DFT results

tetragonal MgCuSn₂As₄ (#82) by r2SCAN+rVV10 (remark: metallic, and in good metals electrons carry most of the heat) → B/G 3.39, speed of sound (longitudinal) 4.10 km s⁻¹, transverse acoustic velocity 1.89 km s⁻¹, mean sound speed 2.13 km s⁻¹, Debye temperature θ_D 215 K, minimum phonon thermal conductivity 0.51 W/m-K
hexagonal Mg₃PtAu₂Ga₃ (#189) by r2SCAN (remark: metallic, and in good metals electrons carry most of the heat) → B/G 3.07, speed of sound (longitudinal) 3.80 km s⁻¹, transverse acoustic velocity 1.81 km s⁻¹, mean sound speed 2.04 km s⁻¹, Debye temperature θ_D 234 K, minimum phonon thermal conductivity 0.62 W/m-K